DFT results

CCSD(T)//ωB97X-D3(BJ) run on gas-phase dissociative ionization e⁻ + SeH(iPr) → Se(iPr)⁺ + H + 2 e⁻ (remark: not checked against measurements) finished: thermodynamic threshold (T = 0 K) = 11.78 eV
r2SCAN run on TaAs [I4_1md], free-standing (100) slab, 0.69 nm thick,, 4 monolayers (remark: this method missed its lab check on elements' work functions) finished: electron work function = 4.86 eV
rev-vdW-DF2//r2SCAN+rVV10 run on OH-terminated α-cristobalite SiO2(101), 4.9 single SiOH/nm², reaction Ge-O-H* + Hf(NMe2)4 → Ge-O-Hf(NMe2)3* + HNMe2 (next cycle's ligand exchange; following O-H* + GeCl4 → O-GeCl3* + HCl and then O-GeCl3* + H2O → O-GeCl2(OH)* + HCl and then O-GeCl2(OH)* + H2O → O-GeCl(OH)2* + HCl and then O-GeCl(OH)2* + H2O → O-Ge(OH)3* + HCl; the grafted Ge is bonded to one O of the surface), 1.63 nm² surface cell (remark: r2SCAN+rVV10 missed its lab check on barriers; a barrierless path may exist; a lower path may exist) finished: activation energy from the adsorbed state = 0.26 eV, E_TS relative to separated reactants = -1.11 eV, reverse barrier from the adsorbed products = 0.08 eV
r2SCAN+rVV10 run on a free-standing (011) film of 8 cation layers cut from polar orthorhombic (Pca21) HfO2, polar axis c, with 1 × (O replaced by 2 F) on each face per 37 Å² cell (remark: not checked against measurements) finished: parent-crystal ΔE vs. bulk monoclinic (P21/c) = 44.8 meV per cation
r2SCAN+rVV10 run on CoSi2(111) without adsorbates, its outer trilayer consisting of one Co plane between two Si planes, surface Co atom (bonded to 7 Si, and to S of the adsorbate; 0.4 Å below the adsorbate-free surface's top heavy atom) beside reacted SF4 (split into FS (on Co and Si) and 3 × F (on Si)), at a coverage of 0.91/nm² (remark: other products may be lower) finished: smallest bond length d(Co–Si) = 2.25 Å, maximum bond distance r_max(Co–Si) = 2.50 Å, length of the Co-S bond to the adsorbed species = 2.18 Å
PBE0-D3(BJ) run on gas-phase reaction [Zn(iBu)2]2 → 2 Zn(iBu)2 (remark: not checked against measurements; the dimer is a loose pair) finished: dissociation enthalpy (T = 298 K) = 20.4 kJ/mol, ΔrS(298 K, 1 bar) = 174 J/(mol K)
rev-vdW-DF2 run on 5L WS2 (AbA BaB AcA CbC BcB), atomic planes listed from the bottom, A/B/C for anions and a/b/c for cations (remark: not checked against measurements) finished: valence band edge referenced to the upper vacuum level = -5.407 eV, conduction band edge E_c relative to the vacuum level on the upper side = -4.368 eV
binary-encounter-Bethe (BEB) theory on Hartree-Fock orbitals with an ωB97M-V threshold run on gaseous AlMe2(StBu), name: (tert-butanethiolato)dimethylaluminium (remark: not checked against measurements) finished: peak electron-impact total ionization cross section (TICS) = 23.2 Å², electron energy at the peak of the ionisation cross section = 70 eV
RPBE//rev-vdW-DF2 run on the reaction IrCl* → Ir* + Cl* on Ir(111) precovered with 9.7 O per nm², 1.03 nm² cell (remark: the barrier may be too high, as the path starts above the reactants' lowest state; the saddle has no imaginary mode on a rigid slab; the layer rearranges into a higher form than its reference, and a lower one may exist; the search may have missed a lower arrangement of the layer) finished: transition-state energy relative to that on the clean surface, both referenced to the gas phase = 1.45 eV
transition-state theory on r2SCAN+rVV10 run on organosilicate glass (SiCOH) with 25% of its bridges as Si-CH2-Si (Si32C16O48H32 model), reaction Si-C + NH3 → Si-NH2 + H-C of one molecule with one Si-C bond, attack on Si bonded to 2 O and 2 C, cleaving one typical 1.85 Å bond to C that carries 2 H and 2 Si, at 110°, 110° and 111° to that bond (remark: not checked against measurements; the glass is a bond-switching model; no tunnelling or back reaction) finished: log₁₀(k_0/s⁻¹) at 25 °C, with the zero-point term absorbed into the prefactor k_0 = 12.1, log10 of the first-order rate constant in s⁻¹ at 400 °C for a molecule adjacent to the bond = -8.8, log10 per-bond rate (s⁻¹, equilibrated with 1 bar of gas, 400 °C) = -11.0, log₁₀(k_0/s⁻¹) at 400 °C, with the zero-point term absorbed into the prefactor k_0 = 11.0, log10 of the first-order rate constant in s⁻¹ at 900 °C for a molecule adjacent to the bond = -0.7, log10 per-bond rate (s⁻¹, equilibrated with 1 bar of gas, 900 °C) = -4.1
r2SCAN-D4//ωB97X-D3(BJ) run on vapor-phase elimination of atomic Cl from WCl5(OH2) to give WCl4(OH2) (remark: not checked against measurements) finished: bond dissociation energy at 0 K = 2.89 eV
transition-state theory on ωB97M-V//r2SCAN+rVV10 run on amorphous Si3N4 with 4.3 NH2 and 4.3 NH per nm², reaction [CH3O3S]* + HfCl4 → Cl* + [CH3O3S]HfCl3 at a full inhibitor layer of methanesulfonic acid (bound by MeSO3H + NH2* → CH3SO3* + NH3; 3.4 per nm²), less one molecule per cell,, 1.16 nm² cell, gas at 10 Pa (remark: not checked against measurements; its edge-sharing tetrahedra may be unusually reactive; one patch of a glass that a learned potential made; the slab has a lower form; with estimated vibrations) finished: log10(net TOF / s⁻¹) at 150 °C, without competing reactions = -10.3, log10(net TOF / s⁻¹) at 250 °C, without competing reactions = -6.8, log10(net TOF / s⁻¹) at 350 °C, without competing reactions = -5.8
RPBE//rev-vdW-DF2 run on dissociation of adsorbed TiNI into adsorbed TiI and adsorbed N on the N/Ti-terminated (100) surface of TiN finished: reaction barrier measured from the adsorbed reactant = 3.29 eV
r2SCAN run on a-In-Ga-O (cation ratio In:Ga = 2:1), In atom (neighbours O at 2.11, 2.17, 2.23, 2.26, 2.38 and 2.61 Å; H at 1.86 Å; nearest metal Ga at 3.00 Å; 1.86 Å from the defect) at an O vacancy holding one H (charge -1; as H on metal; the missing O was bonded to 2 In and 1 Ga; nearest metals In at 1.4 Å, In at 1.9 Å, Ga at 2.2 Å, In at 3.4 Å and In at 3.4 Å) (remark: such values missed their lab check, which had only other elements; a learned potential made the glass; metals trap two of the electrons, and in HSE06 such forms are almost never as stable as charge +1) finished: C_Q(¹¹⁵In) = 240 MHz, EFG asymmetry parameter η = 0.75
ωB97M-V//ωB97X-D3(BJ) run on TiCl2(NH2)2⁺ → NH2⁺ + TiCl2(NH2) (gas phase) (remark: not checked against measurements; unsure, as CCSD(T) disagrees) finished: dissociation energy at 0 K = 5.17 eV
binary-encounter-Bethe (BEB) theory on Hartree-Fock orbitals with an ωB97M-V threshold run on gaseous ZnMe2(PMe3), name: dimethyl(trimethylphosphine)zinc (remark: not checked against measurements) finished: total electron ionization cross section at 70 eV = 21.4 Å², total electron ionization cross section at 100 eV = 20.8 Å², total electron ionization cross section at 200 eV = 16.6 Å², total electron ionization cross section at 500 eV = 9.92 Å², total electron ionization cross section at 1000 eV = 6.11 Å²
ωB97M-V/SMD//B3LYP-D4 run on first saddle point along the Hf–O bond-breaking path for Hf(OH)3-OHf(OH)3 (HfO2 cluster model) + HF + H3O⁺ in water, 3 further explicit waters, etchant at 1 mol/L, its parts already together, a path on which the metal first binds the new group; at this point: Hf-F forms finished: Wiberg bond order between the central Hf and the leaving O = 0.52, charge of the central Hf in Knizia's intrinsic atomic orbital scheme = 1.80 e, intrinsic atomic orbital (IAO) charge of the departing oxygen = -0.80 e, bond order (Wiberg) of the nascent Hf–F bond = 0.11
r2SCAN run on polar orthorhombic (Pca21) Hf0.5Zr0.5O2 with Ga on 12.5% of the cation sites and Nb on 12.5% of the cation sites, σ = 0, Hf12Zr12Ga4Nb4O64 SQS (one configuration), monodomain, direction 1 = longest axis, direction 3 = +P defined from the fluorite structure (remark: not checked against measurements; the polar phase is strongly distorted; uncertain, as one strain is very soft; functionals disagree widely) finished: d33 piezoelectric coefficient = -8.8 pm/V
transition-state theory on HSE06-D3(BJ)//r2SCAN+rVV10 run on a-Al2O3 with an OH site density of 7.2 sites/nm², reaction Mo(C6H6)2 → Mo(C6H6)* + C6H6 at a full inhibitor layer of aniline (bound by aniline + OH* → C6H6N* + H2O; 4.5 per nm²), less one molecule per cell,, 10 Pa gas pressure, 1.11 nm² cell (remark: not checked against measurements; from a constrained structure, not a true saddle; one patch of a glass that a learned potential made; the constraint may raise the top; the slab has a lower form; with estimated vibrations) finished: log10[k(250 °C)/s⁻¹] for the adsorbed precursor state reacting = -34.3
HSE06 on r2SCAN geometries run on amorphous In-Zn oxide (In:Zn = 2:1), O atom (bonded to 3 In and 1 Zn at 2.07 to 2.24 Å), defect-free, quenched sample 1 (remark: such values missed their lab check; a learned potential made the glass) finished: oxygen-17 quadrupolar coupling C_Q = -1.58 MHz
r2SCAN+rVV10//rev-vdW-DF2 run on gaseous GaC4H13N2 in the saturated vapor over solid Ga2(C2H7N2)2(Me)4 (C2H7N2 has SMILES CN(C)[NH-]), P-1 molecular crystal with 1 formula unit in the primitive unit cell (remark: the same calculation in rev-vdW-DF2 missed its lab check on differences between like compounds; melting and decomposition are ignored) finished: y_i at T_sat(1 Torr) = 7.6e-07
r2SCAN+rVV10 run on β-ZrF4(100), reaction Zr(hfac)4* → Zr vacancy + Zr(hfac)4(g) at a top Zr atom (originally bonded to 6 F), 1.54 nm² cell (remark: not checked against measurements; a state may be metastable; crowded by its periodic images) finished: energy cost of releasing the etch product from the surface into the gas phase = 2.06 eV
HSE06 on r2SCAN geometries run on a-Ga-Zn-O (cation ratio Ga:Zn = 1:2), O atom (neighbours Zn at 1.89 Å (which has 4 O), Zn at 1.92 Å (4 O), Zn at 1.95 Å (4 O); 2.45 Å from the defect) at an O vacancy (charge +1; the missing O was bonded to 2 Ga and 2 Zn; nearest metals Ga at 1.7 Å, Zn at 2.4 Å, Zn at 2.7 Å, Ga at 2.9 Å and Zn at 3.3 Å) (remark: not checked against measurements; a learned potential made the glass; it may ionize in a larger cell; this form is never the stable one in HSE06) finished: ¹⁷O isotropic hyperfine coupling constant = -43.2 MHz, ¹⁷O hyperfine principal value (smallest in magnitude) = -34.1 MHz, intermediate-magnitude principal value of the ¹⁷O hyperfine tensor = -34.4 MHz, ¹⁷O HFC tensor principal value of greatest magnitude = -61.2 MHz
transition-state theory on optB88-vdW//r2SCAN+rVV10 run on AlN(0001) with 3/4 ML NH2 and 1/4 ML NH3 on the top-layer Al atoms, reaction N-H* + MoCp2H2 → N-MoH2(C5H5)* + CpH (MoCp2H2 = bis(cyclopentadienyl)dihydridomolybdenum), 10 Pa gas pressure, 1.00 nm² cell (remark: r2SCAN+rVV10 missed its lab check on sticking probabilities; other bonds change too; the polar slab has an unscreened field) finished: log10 of the rate constant of the reverse reaction in s⁻¹ at 250 °C = 7.6